{"compound": "a-InGaZnO (In:Ga:Zn = 2:1:2)", "system": "O atom (bonded to 1 In, 1 Ga and 3 Zn at 1.95 to 2.46 Å), defect-free, melt-quenched sample 3", "method": "r²SCAN with semicore states", "remark": "such values missed their lab check; a learned potential made the glass", "quadrupole coupling C_Q of ¹⁷O [MHz]": 2.62}
{"compound": "atomic O adsorbed on hydroxylated anatase TiO2(001), with 4.7 terminal OH per nm²", "system": "coverage 0.78 per nm²", "method": "r²SCAN+rVV10", "remark": "the real surface's reconstruction is left out; a bond of the surface opens", "deformation energy of the surface [eV]": 1.98, "interaction energy of the deformed adsorbate and surface [eV]": -4.04, "nonlocal dispersion term of the adsorption energy [eV]": -0.14, "zero-point energy change on adsorption [eV]": 0.09, "highest harmonic wavenumber of the adsorbate [cm-1]": 915}
{"compound": "amorphous InGaZnO4 of low density (5.24 g/cm³)", "system": "O atom (bonded to 2 In and 1 Ga; 3.32 Å from the defect) at an O vacancy holding two H (charge +2; as one H on metal and a hydroxyl; the missing O was bonded to 2 In and 2 Zn; nearest metals Zn at 1.9 Å, Zn at 2.0 Å, In at 2.3 Å, In at 2.7 Å and Ga at 3.5 Å)", "method": "r2SCAN meta-GGA", "remark": "such values missed their lab check; a learned potential made the glass", "quadrupole coupling C_Q of ¹⁷O [MHz]": 4.76, "field-gradient asymmetry η": 0.25}
{"compound": "Ru(EtCp)(dmpd) adsorbed on Ru(0001) precovered with 0.6 (EtCp) per nm²", "system": "1.59 nm² cell, dmpd: 2,4-dimethylpentadienyl", "method": "RPBE//rev-vdW-DF2", "remark": "the same calculation in rev-vdW-DF2 missed its lab check on clean surfaces", "adsorption energy (negative if bound) [eV]": 0.65, "change in adsorption energy from the clean surface (positive if weaker) [eV]": 0.03}
{"compound": "isolated system of one neutral silicon atom and one neutral yttrium atom", "system": "lowest-energy state found, zero impact parameter, as a function of c.m. collision energy", "method": "scalar-relativistic LDA", "remark": "not checked against measurements", "distance of closest approach (at 1 eV) [Å]": 1.809, "distance of closest approach (at 3 eV) [Å]": 1.715, "distance of closest approach (at 10 eV) [Å]": 1.525, "distance of closest approach (at 30 eV) [Å]": 1.298, "distance of closest approach (at 100 eV) [Å]": 1.023, "distance of closest approach (at 300 eV) [Å]": 0.750}
{"compound": "amorphous HfO2 layer between (001)-oriented TiN electrodes with an additional 5.2 oxygen atoms per square nanometre", "system": "added N atom (bonded to 1 Ti at 1.74 Å and 2 Hf at 2.14 to 2.75 Å; 2.1 Å into the amorphous HfO2 from the electrode's outer plane) at N on O's site (2.1 Å into the amorphous HfO2 from the electrode's outer plane) in a stack", "method": "PBEsol ΔSCF on r²SCAN geometries", "remark": "atoms' shifts narrowly missed their lab check; one small model of the interface; the stack has a lower, rebuilt form", "core-level N 1s binding energy (from the Fermi level, calibrated to one measured line) [eV]": 395.37, "core-level N 1s binding-energy shift (relative to the mean line inside the electrode without the defect) [eV]": -2.13, "initial-state part of the N 1s shift (relative to the mean line inside the electrode without the defect) [eV]": -2.27, "final-state (screening) part of the N 1s shift (relative to the mean line inside the electrode without the defect) [eV]": 0.14}
{"compound": "Sc2Ni2In", "space_group": "P4/mbm", "system": "r2SCAN structure", "method": "r2SCAN meta-GGA", "ballistic conductance per area (across the (001) plane) [×10¹⁵ S/m²]": 0.522, "ballistic conductance per area (across the (100) plane) [×10¹⁵ S/m²]": 0.313, "ballistic conductance per area (across the (110) plane) [×10¹⁵ S/m²]": 0.302, "ballistic conductance per area (across the (101) plane) [×10¹⁵ S/m²]": 0.525, "ballistic conductance per area (across the (111) plane) [×10¹⁵ S/m²]": 0.512}
{"compound": "cleavage of the Si–Br bond in Si(SiH3)3–Br (a cluster model of halogen-etched silicon) by NH3 in aqueous solution", "system": "3 additional explicit water molecules, 1 M etchant, associative mechanism", "method": "ωB97M-V/SMD//B3LYP-D4", "remark": "this method missed its lab check", "Gibbs energy of the reactant complex relative to the separated reactants (25 °C) [kJ/mol]": 24.3, "Gibbs energy of the first transition state relative to the separated reactants (Si-N forms, 25 °C) [kJ/mol]": 40.5, "Gibbs energy of the intermediate relative to the separated reactants (adduct, 25 °C) [kJ/mol]": -7.6, "Gibbs energy of the product complex relative to the separated reactants (25 °C) [kJ/mol]": 2.6}
{"compound": "gas-phase dissociative ionization e⁻ + AlMe3(OMe2) → AlMe2(OMe2) + CH3⁺ + 2 e⁻", "method": "B2GP-PLYP-D3(BJ)//ωB97X-D3(BJ)", "remark": "not checked against measurements", "thermochemical threshold energy at 0 K [eV]": 13.40}
{"compound": "polar Pca2₁ phase of ZrO2 with 6.25 cat.% Dy and compensating vacancies on 1.56% of O sites", "system": "fully relaxed Zr30Dy2O63 supercell, one special quasi-random structure", "method": "r²SCAN+rVV10", "remark": "not checked against measurements", "mean optical permittivity": 4.98}
{"compound": "In2O3 (space group Ia-3) with 6.25% of the In atoms replaced by Tl (1.9×10²¹ cm⁻³)", "system": "neutral dopant in a periodic supercell, site coordinated by 6 O, undoped r2SCAN lattice parameters, site symmetry 2, without SOC", "method": "HSE06 on r²SCAN geometries", "remark": "not checked against measurements; another form is close in energy, and other methods may prefer it", "number of free carriers per dopant in the host's bands": 0.00}
{"compound": "4H-SiC", "system": "nitrogen-for-carbon substitution neighboring a sulfur-for-carbon substitution (NC–SC), 4H, q = +1, Cs symmetry", "method": "HSE06 at r²SCAN's lattice", "mean distance from N to 3 Si neighbours (for the defect's N, 96-site cell, one k-point) [Å]": 1.846}